Q: What does PBEsol ΔSCF on r2SCAN+rVV10 geometries give for a C atom (in a molecule with no bond to the surface; bonded to 2 C and N) of intact adsorbed aniline on α-cristobalite SiO2(101) with 2.4 OSiMe3 and 2.4 OH per nm² (coverage 0.61 per nm²) (remark: its lab check passed, but had no case like this; one of several forms of this termination)?
A: The core-level C 1s binding energy (from the vacuum level of the adsorbate-free surface, calibrated to one measured line) is 290.41 eV.

Q: What does PBEsol ΔSCF on r2SCAN+rVV10 geometries give for a C atom (bonded to 3 H and N; one of 6 alike) of intact adsorbed HfCp(NMe2)3 on bare Ir(111) surface (coverage 0.98 per nm²) (remark: its lab check passed, but had no case like this)?
A: The core-level C 1s binding energy (from the Fermi level, calibrated to one measured line) is 285.22 eV.

Q: What does r2SCAN ΔSCF on r2SCAN+rVV10 geometries give for a C atom (in C2H5; bonded to 2 H and C, and to 3 Mo of the surface) of reacted AlEt3 (split into C4H10Al (on Mo) and C2H5 (on Mo)) on bare Mo(110) surface (coverage 0.89 per nm²) (remark: its lab check passed, but had no case like this; other products may be lower)?
A: The core-level C 1s binding energy (from the Fermi level, calibrated to one measured line) is 284.72 eV.

Task: estimate the r2SCAN ΔSCF on r2SCAN+rVV10 geometries result for a C atom (in C5HF6O2, which has no bond to the surface; bonded to O and 2 C; one of 2 alike) of reacted hexafluoroacetylacetone (enol) (split into C5HF6O2 (with no bond to the surface) and H (on N)) on a-Si<sub>3</sub>N<sub>4</sub> surface at coverages of 4.3 nm⁻² for NH<sub>2</sub> and 4.3 nm⁻² for NH (coverage 0.86 per nm²) (remark: its lab check passed, but had no case like this; one small patch, and a learned potential made the glass; the surface is metastable, as it has a lower form; other products may be lower; less sure, as electrons probably drifted into a level that the hole pulls down).
Answer: core-level C 1s binding energy (from the vacuum level of the adsorbate-free surface, calibrated to one measured line) 291.19 eV

Task: estimate the PBEsol ΔSCF on r2SCAN+rVV10 geometries result for a C atom (bonded to 3 H and C) of intact adsorbed EtCOOH on O(2×2)/Ru(0001) surface with hcp-site O at 1/4 ML coverage (coverage 0.99 per nm²) (remark: its lab check passed, but had no case like this; the hole is probably overscreened in this small cell).
Answer: core-level C 1s binding energy (from the Fermi level, calibrated to one measured line) 284.99 eV

Task: estimate the PBEsol ΔSCF on r2SCAN+rVV10 geometries result for a C atom (in C8H8O2Ru; bonded to O and Ru, and to 3 W of the surface; one of 2 alike) of reacted tricarbonyl(1,3-cyclohexadiene)ruthenium (split into C8H8O2Ru (on W) and CO (on W)) on bare W(110) surface (coverage 0.88 per nm²) (remark: its lab check passed, but had no case like this; other products may be lower).
Answer: core-level C 1s binding energy (from the Fermi level, calibrated to one measured line) 284.80 eV

Task: estimate the PBEsol ΔSCF on r2SCAN+rVV10 geometries result for a C atom (bonded to 3 C and Ru; one of 2 alike) of intact adsorbed Ru(EtCp)2 on bare monoclinic HfO2(-111) (coverage 0.76 per nm²) (remark: its lab check passed, but had no case like this).
Answer: core-level C 1s binding energy (from the vacuum level of the adsorbate-free surface, calibrated to one measured line) 290.26 eV

Q: What does r2SCAN ΔSCF on r2SCAN+rVV10 geometries give for a C atom (bonded to 3 H and C; one of 9 alike) of gaseous tris(tert-butyl)gallium (Ga(tBu)3) (isolated molecule) (remark: its lab check passed, but lacked some of these elements)?
A: The core-level C 1s binding energy (from the vacuum level, calibrated to one measured line) is 289.98 eV, the core-level C 1s binding-energy shift (relative to C bonded to 4 H in gaseous CH4) is -0.86 eV, the initial-state part of the C 1s shift (relative to C bonded to 4 H in gaseous CH4) is 0.16 eV and the final-state (screening) part of the C 1s shift (relative to C bonded to 4 H in gaseous CH4) is -1.02 eV.

Q: What does r2SCAN ΔSCF on r2SCAN+rVV10 geometries give for a C atom (bonded to 3 H and C; one of 3 alike) of intact adsorbed tBuNH2 on clean RuAl(110) (coverage 1.00 per nm²) (remark: its lab check passed, but had no case like this)?
A: The core-level C 1s binding energy (from the Fermi level, calibrated to one measured line) is 284.74 eV.

Q: What does r2SCAN ΔSCF on r2SCAN+rVV10 geometries give for a C atom (bonded to 3 H and N; one of 2 alike) of gaseous ethyldimethylamine (NEtMe2) (isolated molecule)?
A: The core-level C 1s binding energy (from the vacuum level, calibrated to one measured line) is 291.16 eV, the core-level C 1s binding-energy shift (relative to C bonded to 4 H in gaseous CH4) is 0.32 eV, the initial-state part of the C 1s shift (relative to C bonded to 4 H in gaseous CH4) is 0.90 eV and the final-state (screening) part of the C 1s shift (relative to C bonded to 4 H in gaseous CH4) is -0.58 eV.

Q: What does PBEsol ΔSCF on r2SCAN+rVV10 geometries give for a C atom (in C9H24HfN3; bonded to 2 H, N and C; one of 3 alike) of the adsorbed product of the step Si-H* + Hf(NEtMe)4 → Si-Hf(NEtMe)3* + HNEtMe on H–Si(100)(2×1) with one Si–H bond per dimer atom (coverage 0.85 per nm²) (remark: its lab check passed, but had no case like this; the product may have lower forms)?
A: The core-level C 1s binding energy (from the vacuum level of the adsorbate-free surface, calibrated to one measured line) is 290.79 eV.

Task: estimate the RPBE ΔSCF on r2SCAN+rVV10 geometries result for a C atom (in C4F6; bonded to 2 F and 2 C; one of 2 alike) of reacted octafluorocyclobutane (split into C4F6 (on Ti) and 2 × F (on Ti)) on clean TiN(100) (coverage 0.86 per nm²) (remark: its lab check passed, but had no case like this; other products may be lower).
Answer: core-level C 1s binding energy (from the Fermi level, calibrated to one measured line) 290.83 eV

Task: estimate the PBEsol ΔSCF on r2SCAN+rVV10 geometries result for a C atom (in C6H16NSi; bonded to H, 2 C and N; one of 2 alike) of reacted SiH3(NiPr2) (split into C6H16NSi (on Ga and O) and H (on Zn)) on bare amorphous InGaZnO4 (coverage 0.86 per nm²) (remark: its lab check passed, but had no case like this; one small patch, and a learned potential made the glass; other products may be lower).
Answer: core-level C 1s binding energy (from the vacuum level of the adsorbate-free surface, calibrated to one measured line) 292.02 eV

Q: What does HSE06 ΔSCF on r2SCAN+rVV10 geometries give for a C atom (in C3H8HfN; bonded to 3 H and C) of the adsorbed product of the step O-H* + (O)2Hf(NEtMe)2* → (O)3Hf(NEtMe)* + HNEtMe (earlier: Hf(NEtMe)4 binds at O-H and loses NEtMe as HNEtMe, then the grafted group loses NEtMe as HNEtMe to another O-H) on hydroxylated α-Al<sub>2</sub>O<sub>3</sub>(0001) termination with 15.3 μ-OH/nm² (coverage 0.73 per nm²) (remark: its lab check passed, but had no case like this; the product may have lower forms)?
A: The core-level C 1s binding energy (from the vacuum level of the adsorbate-free surface, calibrated to one measured line) is 289.12 eV.

Q: What does HSE06 ΔSCF on r2SCAN+rVV10 geometries give for a C atom (bonded to 3 H and Si; one of 8 alike) of gaseous octamethylcyclotetrasiloxane (OMCTS) (isolated molecule)?
A: The core-level C 1s binding energy (from the vacuum level, calibrated to one measured line) is 289.79 eV and the core-level C 1s binding-energy shift (relative to C bonded to 4 H in gaseous CH4) is -1.05 eV.

Task: estimate the r2SCAN ΔSCF on r2SCAN+rVV10 geometries result for a C atom (in C4F3; bonded to F and C, and to Si of the surface) of reacted hexafluorobutadiene (split into C4F3 (on Si and Ti) and 3 × F (on Ti)) on bare C54-TiSi2(001) (coverage 0.64 per nm²) (remark: its lab check passed, but had no case like this; the thin slab distorts; the surface is metastable, as it has a lower form; other products may be lower).
Answer: core-level C 1s binding energy (from the Fermi level, calibrated to one measured line) 285.10 eV

Q: What does PBEsol ΔSCF on r2SCAN+rVV10 geometries give for a C atom (in C2H6Ga; bonded to 3 H and Ga; one of 2 alike) of reacted GaMe3 (split into C2H6Ga (on Ge) and CH3 (on Si)) on Si0.5Ge0.5(100)-(2×1), with one H on each dimer atom (coverage 0.82 per nm²) (remark: its lab check passed, but had no case like this; one random arrangement of the alloy; other products may be lower)?
A: The core-level C 1s binding energy (from the vacuum level of the adsorbate-free surface, calibrated to one measured line) is 288.70 eV.

Task: estimate the r2SCAN ΔSCF on r2SCAN+rVV10 geometries result for a C atom (bonded to 3 H and N; one of 6 alike) of gaseous tris(dimethylamino)silane (SiH(NMe2)3) (isolated molecule).
Answer: core-level C 1s binding energy (from the vacuum level, calibrated to one measured line) 291.11 eV, core-level C 1s binding-energy shift (relative to C bonded to 4 H in gaseous CH4) 0.27 eV, initial-state part of the C 1s shift (relative to C bonded to 4 H in gaseous CH4) 1.00 eV and final-state (screening) part of the C 1s shift (relative to C bonded to 4 H in gaseous CH4) -0.73 eV